We ran r2SCAN on tetragonal KLiCdSe$_{2}$ (#119) and found that its atomic volume is 26.0 Å3/atom.
When K2SnSeTe (P21/m) is calculated with BEEF-vdW, the atomic volume is 41.9 Å3/atom.
We ran PBEsol on Sn2HfSiO8 (C2/m) and found that its ε$_{s}$ is 25.1.
When orthorhombic AuBiOS (#67) is calculated with LDA, the lowest q = 0 optical phonon frequency ν$_{opt}$ (minus sign if imaginary) is 27.38 cm⁻¹.
We ran r2SCAN on rhombohedral BaAu$_{3}$ (#166) and found that its atomic volume is 26.3 Å3/atom.
When trigonal Zr$_{3}$Hf$_{2}$AlC$_{2}$ (#156) (keeping the Zr$_{3}$Ta$_{2}$AlC$_{2}$ lattice) is calculated with HSE06, the density of states N(E) averaged over approximately E$_{F}$ ± 0.2 eV is 0.294 states/eV per atom.
When tetragonal ZrNi$_{2}$Si$_{2}$ (#139) (under biaxial strain of +2.4% in the (001) plane) is calculated with r2SCAN, the lowest q = 0 optical phonon frequency ν$_{opt}$ (minus sign if imaginary) is 153.8 cm⁻¹.
When hexagonal Ru$_{2}$Co (#194) is calculated with r2SCAN (remark: doubtful), the lowest q = 0 optical phonon frequency ν$_{opt}$ (minus sign if imaginary) is 81.30 cm⁻¹.
We ran r2SCAN+D3(BJ) on monoclinic AuNO$_{2}$F$_{6}$ (#10) and found that its lowest q = 0 optical phonon frequency ν$_{opt}$ (minus sign if imaginary) is 40.37 cm⁻¹.
We ran r2SCAN on tetragonal ordered BaSe$_{0.75}$Te$_{0.25}$ (#139) (+1% [110] uniaxial strain) and found that its E(ε) − E(0) is 0.538 meV/atom and its tension-positive uniaxial stress is 0.447 GPa.
We ran rVV10 on rhombohedral GdAuSTe (#166) and found that its C13 is 24.74 GPa, its C33 is 49.10 GPa, its C44 is 5.31 GPa, its highest spin magnetic moment among all atomic sites is 6.909 μB and its Hill-averaged Poisson ratio is 0.409.
When unstrained CuGaTe2 (chalcopyrite, I-42d) is measured, the band gap is 1.24 eV. We ran DD-PBE0 on chalcopyrite CuGaTe2 (I-42d) (-3% uniaxial strain along [110]) and found that its calculated band-gap energy is 0.80 eV.
We ran PBEsol on Na2TeBr4I2 (I4/m) (remark: without LO-TO splitting) and found that its top zone-centre optical mode is 170 cm⁻¹.
When rhombohedral NiPt$_{2}$Ag$_{3}$Bi$_{6}$ (#148) is calculated with HSE06, the calculated band-gap energy is 0.00 eV.
We ran r2SCAN on rhombohedral V$_{6}$C$_{3}$N (#146) (keeping the Ta$_{6}$C$_{3}$N lattice) and found that its density of states N(E) averaged over approximately E$_{F}$ ± 0.2 eV is 0.834 states/eV per atom.
When CuAgV2O6 (R3) is calculated with LDA, the atomic volume is 10.3 Å3/atom.
We ran HSE06 on cubic NiSi$_{2}$ (#225) and found that its lowest q = 0 optical phonon frequency ν$_{opt}$ (minus sign if imaginary) is 312.7 cm⁻¹.
We ran r2SCAN on monoclinic AgSn (#11) and found that its density is 8.565 g/cc, its mean nearest-neighbor separation is 2.916 angstrom, its a-axis length is 4.761 angstrom, its b is 3.303 angstrom, its unit cell dimension c is 5.944 angstrom and its conventional unit-cell parameter β is 110.0 °.
When orthorhombic WZrO$_{4}$ (#44) is calculated with PBEsol, the density is 4.729 g/cc, the mean nearest-neighbor separation is 1.923 angstrom, the a-axis length is 3.966 angstrom, the b is 6.416 angstrom, the unit cell dimension c is 9.358 angstrom and the average distance from the Zr site to its 5 nearest neighbors is 2.042 angstrom.
We ran vdW-DF3-opt2 on monoclinic ordered Rb$_{0.75}$Li$_{0.25}$I$_{2}$ (#8) and found that its calculated smallest valence-to-conduction band gap at the same k-point is 1.271 eV.
We ran PBEsol on monoclinic Sr$_{2}$Pb$_{3}$GeSb$_{3}$As (#8) and found that its aggregate shear-wave velocity V$_{S}$ is 1.786 km/s and its Θ$_{D}$ (elastic) is 188.2 K.
We ran rev-vdW-DF2 on cubic Mo$_{6}$AgNi (#200) and found that its heat of formation is 0.23 eV atom⁻¹.
When tetragonal SrCa$_{2}$LaIr (#123) is calculated with HISS, the density of states N(E) averaged over approximately E$_{F}$ ± 0.2 eV is 0.625 states/eV per atom.
We ran optB88-vdW on ilmenite-type LiNbO$_{3}$ (under biaxial strain of -2% in the (11$\bar{2}$0) plane) and found that its E(ε) − E(0) is 4.629 meV/atom and its mean in-plane stress σ$_{∥}$ (positive = tensile) is -3.353 GPa.
We ran HSE06 on trigonal LaZrCo$_{2}$Ge$_{2}$ (#164) and found that its calculated band-gap energy is 0.00 eV.
When SrCaHg4 (Cm) is calculated with optB88-vdW, the density of states N(E) averaged over approximately E$_{F}$ ± 0.4 eV is 0.563 states/eV per atom.
When tetragonal Mg$_{4}$CuGa (#97) (under biaxial strain of -1.5% in the (100) plane) is calculated with PET-MAD-S 1.6 (machine-learned potential), the E(ε) − E(0) is 2.212 meV/atom and the mean in-plane stress σ$_{∥}$ (positive = tensile) is -1.302 GPa.
When monoclinic Cu$_{2}$Sn$_{2}$As$_{3}$Sb (#5) is calculated with MACE-MPA-0 (machine-learned potential), the lowest q = 0 optical phonon frequency ν$_{opt}$ (minus sign if imaginary) is 57.97 cm⁻¹.
We ran HSE06 on VGaF6 (R-3) and found that its a-axis length is 5.171 angstrom, its density is 3.810 g/cc and its longest F–neighbour distance in the first coordination sphere is 1.938 angstrom.
We ran r2SCAN on rhombohedral Be$_{2}$CdZn$_{2}$S$_{5}$ (#160) (at 12 GPa) and found that its ΔV/V$_{0}$ is -11.46 %.
When trigonal Cd$_{3}$Ga$_{2}$ (#164) is calculated with HISS+SOC, the atomic volume is 22.6 Å3/atom.
When lonsdaleite Si (under biaxial strain of +2% in the (11$\bar{2}$0) plane) is calculated with PBEsol, the E(ε) − E(0) is 10.43 meV/atom and the mean in-plane stress σ$_{∥}$ (positive = tensile) is 4.072 GPa.